According to r2SCAN+rVV10//rev-vdW-DF2, TiBr/Al3Ti(110) (Al-terminated) (remark: the same calculation in rev-vdW-DF2 missed its lab check; the program warned about an electronic state) has a formation energy relative to Ti(s), HBr(g) and H2(g) of -1.99 eV.
At the HSE level, a water interstitial (H2O or 2 OH) in a-InGaZnO4 (low density, 5.53 g cm⁻³) (at a site beside a void where it rests at charge 0 as two hydroxyls, with O bonded to Ga at 1.97 Å, In at 2.15 Å, and O bonded to Ga at 1.93 Å, In at 2.16 Å, Fermi level at the conduction band minimum, against water vapour) (remark: a learned potential made the glass; not checked against measurements, and a related check on crystals missed; without dispersion; one site in one model) shows an E_form, charge state 0 of -0.64 eV.